{"compound": "GdOH", "space_group": "R-3m", "system": "(0001) in-plane biaxial strain of +1.5%", "method": "DFT (r2SCAN)", "conduction-band effective mass [m_0]": 0.72}